First-principles data

r2SCAN+rVV10 run on slab model of the orthorhombic Pca21 Hf0.5Zr0.5O2 (101) surface (free-standing, 8 cation layers), P along c, Hf and Zr ordered on alternate planes, 1×2 in-plane supercell, transfer of 1 O²⁻ per 74 Å² from the negative side to the positive side (remark: not checked against measurements) finished: effective coordination number (ECN) in cation layer 7, counting from the positively polarised face = 6.2, effective coordination number (ECN) in cation layer 8, counting from the positively polarised face = 5.0